{"formula": "interstitial F at the coincidence interface of tetragonal MoSi2(110) with two sheets of graphene", "case": "most stable interstitial site, one solute atom per 0.71 nm², matched at 4:13 surface cells, rotated by 13.9°, graphene strained by 2.1% and 1.8%", "xc": "r2SCAN+rVV10", "remark": "not checked against measurements; an idealized interface, with no sites tried inside the graphene", "energy change on segregation from an interstitial site in bulk MoSi₂ (negative if energetically favourable) [eV]": -5.51}
{"formula": "S at the asymmetric 60° grain boundary (-9 3 4)/(-5 -1 20) in C11b MoSi2", "case": "lowest arrangement found, 3.32 solute atoms per nm²", "xc": "DFT-r2SCAN", "remark": "not checked against measurements; the solute changed the boundary's structure; counted from an added atom in the bulk, though it's lower there on a host's site; may not be converged with the cell's size; a lower structure may exist", "segregation energy from an interstitial site in bulk MoSi2 (negative if bound) (mean per solute atom) [eV]": -6.50}